Computed values

| crystal | case | theory | remark | result |
|---|---|---|---|---|
| W/InAlAs₂ (110) metal-semiconductor junction | - | r2SCAN with HSE06 band edges | this method failed a lab check: a barrier's change between two contacts on one III–V crystal; this method failed a lab check: a barrier's change between two nitrides or other such compounds on Si or Ge | electron barrier height 0.40 eV; hole barrier height 0.96 eV |
| N in place of Si at the interface of CoSi2(110) on Si(110) | 1.59×10¹⁴ per cm² | r2SCAN meta-GGA | another sort of site lies lower; a lone dopant may differ; an idealized interface; this method failed its lab check | Schottky barrier height for electrons 0.39 eV; hole barrier height 0.39 eV |